## β-Si3N4(0001) with 6.0 NH2 and 6.0 NH per nm², after 6.0 exchanges per nm² of NH2 for Cl, one impact of a neutral 50 eV Ar atom, incident along the normal, on a line that passes 0.08 Å from H 0.7 Å above the top and 0.49 Å from N 0.1 Å below the top, slab at 0 K
r2SCAN molecular dynamics results
remark: one trajectory, not a mean
largest depth attained by Ar along the inward normal from the uppermost host atom (negative above it): 1.09 Å
minimum projectile–Cl separation during the impact: 2.21 Å
minimum projectile–H separation during the impact: 1.27 Å
minimum projectile–N separation during the impact: 1.60 Å
minimum projectile–Si separation during the impact: 1.97 Å
highest recoil energy among the slab's silicon atoms: 2.49 eV

## initially bare TiN(100), after adding 8.4 Cl per nm², one impact of a neutral 25 eV Ar atom, θi = 0°, b = 1.36 Å from Cl at +2.2 Å and 1.01 Å from N at −0.3 Å relative to the top, T_slab = 0 K
r2SCAN molecular dynamics results
remark: one trajectory, not a mean
largest depth attained by Ar along the inward normal from the uppermost host atom (negative above it): -0.90 Å
minimum projectile–Cl separation during the impact: 1.88 Å
minimum projectile–N separation during the impact: 2.02 Å
minimum projectile–Ti separation during the impact: 1.79 Å
highest recoil energy among the slab's titanium atoms: 3.96 eV
highest recoil energy among the slab's nitrogen atoms: 1.45 eV

## bare W(110), one impact of a neutral 50 eV Ar atom, incident at 55° from the normal, on a line that passes 1.28 Å from W at the top and 1.59 Å from W at the top, slab at 0 K
r2SCAN molecular dynamics results
remark: one trajectory, not a mean
largest depth attained by Ar along the inward normal from the uppermost host atom (negative above it): -1.47 Å
minimum projectile–W separation during the impact: 1.63 Å
highest recoil energy among the slab's tungsten atoms: 3.98 eV

## fluorine-terminated silicon (100) in the 2×1 reconstruction (one F at each end of every dimer), one impact of a neutral 75 eV Ar atom, impinging along the normal 0.1 Å from the centre of the widest gap in the top atoms, path 1.89 Å from Si at depth 1.2 Å and 0.15 Å from Si at depth 2.5 Å below the top, 0 K substrate
r2SCAN molecular dynamics results
remark: the slab is thin for this impact; one trajectory, not a mean
largest depth attained by Ar along the inward normal from the uppermost host atom (negative above it): 3.76 Å

## α-quartz SiO2(0001) with 9.7 geminal silanols per nm², after adding 2.8 HF per nm², one impact of a neutral 50 eV Ar atom, incident along the normal, on a line that passes 1.49 Å from H 2.4 Å above the top and 1.65 Å from O 1.6 Å above the top, slab at 0 K
r2SCAN molecular dynamics results
remark: one trajectory, not a mean
largest depth attained by Ar along the inward normal from the uppermost host atom (negative above it): 1.60 Å
minimum projectile–H separation during the impact: 1.59 Å
minimum projectile–O separation during the impact: 1.47 Å
minimum projectile–Si separation during the impact: 2.60 Å